## HfO2(-111) (monoclinic, clean surface), ordered monolayer of the carboxylic acid C7HF5O2 (R-COOH → RCOO* + H*, R = pentafluorophenyl, H* on a surface anion)
BEEF-vdW on rev-vdW-DF2 geometries results
remark: not checked against measurements; a small difference, which magnifies errors
ΔE_rxn per additional molecule for a coverage change from 2.29 to 3.44 nm⁻² (exothermic if negative): -2.3 eV

## α-cristobalite SiO2(101) with 4.9 single silanols per nm², band of the Si-O stretch of OH bonded to Si (mixed with the bend of OH bonded to Si; motion of the slab's own bonds; 6 modes per cell) at the reacting site before the step O-H* + HfCp2Me2 → O-Hf(C5H5)2Me* + CH4, 1.6 nm² cell
r2SCAN+rVV10 results
mean bond distance of the stretching bonds: 1.630 angstrom
Cartesian interatomic force constant along the bond: 26.3 eV/Å²
portion of the band attributable to the stated motion: 55 %